At the r²SCAN+D3(BJ) level, Hf₂SnS₄Se₂ (P3m1) (under an applied pressure of 0.5 GPa) shows an average volume per atom of 23.1 Å³ per atom.
According to optB88-vdW, NbSnS₄ (P2/m) has an average volume per atom of 22.4 Å³ per atom.
According to r²SCAN+SOC, Pt₂Ni₃Pb₄ (P3m1) has an average volume per atom of 18.9 Å³ per atom.
At the GGA-PBEsol level, Hg₃BeTe₄ (R3m) shows an average volume per atom of 31.4 Å³ per atom.
According to r²SCAN, Sr₂CoGe (R3m) has an average volume per atom of 30.9 Å³ per atom.
According to r²SCAN+rVV10, Cs₂NiBr₅ (P4/mmm) has an average volume per atom of 35.5 Å³ per atom.
According to GGA-PBEsol, PbVS3 (Cmc21) has an average volume per atom of 22.5 Å³ per atom.
At the GGA-PBEsol level, MgPdAu6 (I4/mmm) shows an average volume per atom of 16.6 Å³ per atom.
According to PET-MAD-S 1.6 (machine-learned potential), Ti₂VNi₃ (R-3m) (uniaxial [1-100] strain of -2%) has an average volume per atom of 12.7 Å³ per atom.
According to GGA-PBEsol, Al₃N₂As (I-4m2) (ε_biax = +1.5% in the (001) plane) has an average volume per atom of 13.7 Å³ per atom.
According to GGA-PBEsol, YHf₂Al₄ (I4/mmm) (ε_biax = +0.8% in the (001) plane) has an average volume per atom of 20.0 Å³ per atom.
At the r²SCAN level, FeTeSe (P2/m) shows an average volume per atom of 19.0 Å³ per atom.
At the HISS level, La₄GeSi₃ (Pmm2) (ε_biax = +1.5% in the (001) plane) shows an average volume per atom of 26.6 Å³ per atom.
At the PET-OMAD-S (machine-learned potential) level, Cs₂TlGaCl₆ (P4/mmm) shows an average volume per atom of 29.9 Å³ per atom.
At the GFN1-xTB (tight binding) level, TiVN2 (R-3m) (-1.5% biaxial strain in the (0001) plane) shows an average volume per atom of 8.2 Å³ per atom.
According to PET-OMat-S (machine-learned potential), CrMoP₈ (C2) has an average volume per atom of 15.7 Å³ per atom.